Simulation summary

formula; symmetry; functional; formation enthalpy [eV atom⁻¹]; experiment
NaGe3N4; Aea2; r²SCAN+rVV10; -0.32; -
InCl2F; Immm; r²SCAN+rVV10; -1.92; -
LiLaYAuO6; P21; r²SCAN; -2.30; -
triclinic WO3; P-1; r²SCANh; -2.27; formation enthalpy = -843 kJ/mol, or -2.18 eV/atom (triclinic)
Ca2In2O5; Cmcm; HSE06; -2.23; -
rock salt PbPo; -; r²SCAN+rVV10; -0.33; -
ZrOS; P213; r²SCAN; -2.80; -
Rb6O; C2/m; optB86b-vdW; -0.46; -